Simulation summary

* Si(100)-(2×1) with coadsorbed NH2 and H (one pair per dimer, all NH2 along one edge of the dimer row), band of the twist of NH2 bonded to Hf and Si (one mode per cell) at the reacting site after the step N-H* + HfCl4 → N-HfCl3* + HCl, 1.2 nm² cell: rev-vdW-DF2 (remark: not checked against measurements; the product may have lower forms) infrared intensity I⊥ (per cell, field perpendicular to the surface plane) 0.1 km/mol
* clean RuAl(110) surface, Si atom (in C6H18N3Si; bonded to 3 N, and to Ru of the surface) of reacted SiH(NMe2)3 (split into C6H18N3Si (on Ru) and H (on Ru)), coverage 1.00 per nm²: PBEsol ΔSCF on r2SCAN+rVV10 geometries (remark: its lab check passed, but had no case like this; other products may be lower) Si 2p3/2 core-electron binding energy (CEBE) from EF on a scale anchored to one measured line 100.49 eV
* oxygen vacancy in amorphous InGaZnO4 (cooling rate 270 K/ps), mean over samples, Fermi level at the conduction band minimum, against ½O2: DFT-HSE06 (remark: a learned potential made the glass; not checked against measurements) combined formation (lowest) and long-range migration energy, E_f + Eb, in the +2 charge state 3.59 eV
* BHOC(CF3)(CHC(CF3)(O))* → BOC(CF3)(CHC(CF3)(O))* + H* on Ir(211): rev-vdW-DF2 (remark: not checked against measurements) ΔE of reaction with adsorbates at infinite separation -1.13 eV
* gas-phase dissociation MoMe(CO)3⁺ → Mo(CO)3⁺ + CH3: ωB97M-V//ωB97X-D3(BJ) (remark: not checked against measurements) dissociation energy (T = 0 K) 2.34 eV
* gaseous ZnF2, name: zinc difluoride: r2SCAN-D4//ωB97X-D3(BJ) (remark: not checked against measurements) adiabatic ionization energy 12.80 eV, VEA 0.44 eV, adiabatic electron affinity 0.99 eV, anion VDE 2.27 eV
* Si(001)-(2×1):Cl with a single Ge atom directly beneath the reaction site, reaction H(g) + Cl* → HCl(g) (abstraction by a radical) at a surface Si atom, 2.36 nm² cell: r2SCAN+rVV10 R(H-Cl) in the transition-state geometry, new bond 1.67 Å, TS bond length of the Si–Cl bond that is cleaved 2.21 Å, lower bound on the TS imaginary frequency 692 cm-1
* gaseous MoF4(OH): PBE0-D3(BJ) shortest Mo-F distance, centre to ligand 1.809 Å, r_max(Mo–F), central atom to ligand 1.883 Å, d_Mo-O (central atom-ligand bond) 1.835 Å, IAO charge on the central Mo 2.08 e, net atomic charge of the central molybdenum atom by Bader partitioning 2.84 e
* reaction Ru(C6H6)(chd)* → Ru(cyclo[CCHCHCHCHCH])(chd)* + H* on Ru(0001) precovered with 7.5 H per nm², 1.59 nm² cell, chd: 1,3-cyclohexadiene: harmonic transition-state theory on r2SCAN+rVV10//rev-vdW-DF2 (remark: the same calculation in rev-vdW-DF2 missed its lab check on clean surfaces' barriers; may be too fast, as any rise to the separated fragments isn't counted) base-10 logarithm of the forward reaction rate constant in s⁻¹ at 200 °C 4.8, base-10 logarithm of the forward reaction rate constant in s⁻¹ at 300 °C 6.3, base-10 logarithm of the forward reaction rate constant in s⁻¹ at 400 °C 7.4
* alpha-quartz silicon(IV) oxide (P3221, #154), iridium dopant on a silicon site (IrSi), net spin 2 μB at charge -3 and 1 μB at charge -4: DD-r2SCAN (remark: the spin is unsure; an unsure charge correction) total mass-weighted distortion ΔQ (-3/-4) 2.59 amu^½ Å, largest shift in atomic position between the relaxed -3 and -4 charge states 0.20 Å
* hydroxylated monoclinic HfO2 (-111) facet with 2.3 terminal OH and 2.3 μ-OH groups per nm², O atom (bonded to C, and to Hf of the surface) of intact adsorbed benzaldehyde, coverage 0.76 per nm²: r2SCAN ΔSCF on r2SCAN+rVV10 geometries (remark: its lab check passed, but had no case like this) O 1s core-electron binding energy (CEBE) from the adsorbate-free substrate's vacuum level on a scale anchored to one measured line 537.97 eV, ΔEB(O 1s) relative to the substrate line 2.77 eV, initial-state component of the O 1s binding energy shift with respect to the substrate line 2.05 eV, final-state contribution to the O 1s core-level shift relative to the substrate peak 0.72 eV
* the reaction CHC* → CH* + C* on Mo(111): harmonic transition-state theory on r2SCAN+rVV10//rev-vdW-DF2 (remark: the same calculation in rev-vdW-DF2 missed its lab check on barriers) base-10 logarithm of the forward reaction rate constant in s⁻¹ at 200 °C -1.8, base-10 logarithm of the forward reaction rate constant in s⁻¹ at 300 °C 0.9, base-10 logarithm of the forward reaction rate constant in s⁻¹ at 400 °C 2.7, log10 of the reverse rate coefficient in s⁻¹ per surface site at 300 °C, for unit coverages of the reacting species 4.6
* clean TiN(100) surface, reaction Ru(EtCp)2 → C14H17Ru* + H* (by C-H scission, on the surface's metal atoms; Ru(EtCp)2 = bis(ethylcyclopentadienyl)ruthenium) at a full inhibitor layer of 1,3-dimethylimidazol-2-ylidene (bound by IMe → C5H7N2* + ½ H2; 3.4 per nm²), 1.78 nm² cell: r2SCAN+rVV10 reacting C···H separation at the transition state 1.47 Å, reacting H···Ti separation at the transition state 2.60 Å, reacting C···Ti separation at the transition state 2.45 Å
* ZrTi2H4 (Fd-3m), r2SCAN structure: r2SCAN + SOC (remark: its Fermi surface is small, so slight doping could change this greatly) Fermi velocity averaged over the Fermi surface 2.95 ×10⁵ m/s
* a-Al2O3 with an OH site density of 7.2 sites/nm², methanesulfonic acid adsorbed, 1.11 nm² cell: transition-state theory on r2SCAN+rVV10 (remark: not checked against measurements; one patch of a glass that a learned potential made; the slab has a lower form) activation energy for molecular desorption from the Arrhenius equation at 250 °C 1.43 eV, log10 of the desorption prefactor of the molecularly adsorbed species in s⁻¹ at 250 °C 18.5, log10 of the molecular desorption rate constant in s⁻¹ at 150 °C 1.4, log10 of the molecular desorption rate constant in s⁻¹ at 250 °C 4.7, log10 of the molecular desorption rate constant in s⁻¹ at 350 °C 6.9, log10 of the molecular desorption rate constant in s⁻¹ at 450 °C 8.5
* Zr4Al3 (P6/mmm, #191), aluminum interstitial (Al_i): DFT-r2SCAN (remark: not checked against measurements; a lower path may exist) activation volume of migration in the basal plane 0.5 Å^3, Vineyard prefactor of the jump rate, basal-plane hop 4.9 THz, modulus of the saddle-point imaginary phonon frequency for migration perpendicular to the c axis 2.1 THz
* amorphous Ga-Zn-O with Ga:Zn = 1:5, Ga atom (neighbours O at 1.78, 1.81 and 1.89 Å; H at 1.66 Å; nearest metal Zn at 2.82 Å; 1.66 Å from the defect) at an O vacancy holding two H (charge 0; as two H on metals; the missing O was bonded to 2 Ga and 1 Zn; nearest metals Ga at 1.7 Å, Zn at 1.9 Å, Ga at 2.9 Å, Zn at 3.4 Å and Zn at 3.6 Å): LAK ΔSCF on r2SCAN geometries (remark: not checked against measurements; a learned potential made the glass; includes a lasting rearrangement of the glass) ΔBE(Ga 2p) relative to the Ga mean in the defect-free film -0.12 eV
* gallium monoarsenide, vacant gallium site (VGa), net spin 2 μB at charge -1 and 1 μB at charge -2: DD-r2SCAN (remark: such values missed their lab check) ħΩ (charge -1, -1/-2 configuration coordinate) 9 meV, structural relaxation energy of the q = -2 state from the atomic positions of the q = -1 state 0.17 eV, Huang–Rhys factor in charge state -2, starting from the geometry of charge state -1 13, ħΩ (charge -2, -1/-2 configuration coordinate) 13 meV, emission bandwidth at 0 K for electron capture by a center of charge -1 0.12 eV
* gadolinium-doped Hf0.5Zr0.5O2, antipolar orthorhombic phase (Pbca), 6.25% of cation sites doped, 1.56% of oxygen sites vacant as compensation, clamped to the polar phase's (111) plane at +2% biaxial strain, in its own lowest orientation, one quasi-random Hf15Zr15Gd2O63 cell: r2SCAN+rVV10 effective coordination number (ECN) of Gd 6.5, mean Gd bond length 2.315 Å, effective coordination number (ECN) of Hf 6.7, mean Hf bond length 2.145 Å, effective coordination number (ECN) of Zr 6.6, mean Zr bond length 2.158 Å
* Gd,Ti-codoped t-Hf0.5Zr0.5O2 (P42/nmc) with 12.5% Gd and 6.25% Ti on the cation sublattice and 3.12% of O sites vacant for charge compensation, stress-free, one quasi-random Hf13Zr13Gd4Ti2O62 cell: r2SCAN+rVV10 (remark: not checked against measurements; the tetragonal cell is distorted, and is tetragonal only on average) shortest pseudocubic lattice parameter 5.103 Å, intermediate pseudocubic lattice constant 5.124 Å, largest of the three pseudocubic cell lengths 5.187 Å
* monoclinic (P21/c) ZrO2 with Ga on 6.25% of the cation sites and compensating vacancies on 1.56% of the O sites, clamped to the polar phase's (001) plane at 0% biaxial strain, in its own lowest orientation, one quasi-random Zr30Ga2O63 cell: r2SCAN+rVV10 (remark: not checked against measurements) εr^S (static, mean) 19.7, out-of-plane static dielectric constant (constant strain, long axis parallel to the film normal, twofold axis perpendicular to it) 16.7, mean optical dielectric constant 4.84, smallest principal component of the clamped static dielectric tensor 16.4, middle principal static relative permittivity at fixed strain 21.0, largest eigenvalue of the static dielectric tensor at fixed strain 21.7
* AlCl3/Rh(211): optB88-vdW//rev-vdW-DF2 (remark: the same calculation in rev-vdW-DF2 missed its lab check; some starts fell apart, so it may be short-lived) adsorption energy (negative values indicate binding) -2.94 eV, formation energy, ΔE_form, using solid Al, HCl gas and H2 gas as references -6.23 eV
* cation-codoped polar orthorhombic HfO2 containing Gd (6.25% of cation sites) and Ta (6.25% of cation sites), stress-free, one quasi-random Hf28Gd2Ta2O64 cell, uniform polarization reversal with the polar and spacer layers swapping roles: DFT (LDA) (remark: not checked against measurements) energy difference between the reversed and initial states at fixed dopant positions -1.9 meV per formula unit, spontaneous polarization Ps (half the switched charge along c) 56.3 μC/cm²
* gaseous AlH2(iPr), name: dihydrido(isopropyl)aluminium: binary-encounter-Bethe (BEB) theory on Hartree-Fock orbitals with an ωB97M-V threshold (remark: not checked against measurements) 10 eV total electron ionisation (EI) cross-section 0.106 Å², 12 eV total electron ionisation (EI) cross-section 0.533 Å², 15 eV total electron ionisation (EI) cross-section 1.82 Å², 20 eV total electron ionisation (EI) cross-section 4.83 Å², 30 eV total electron ionisation (EI) cross-section 8.89 Å², 50 eV total electron ionisation (EI) cross-section 11.9 Å²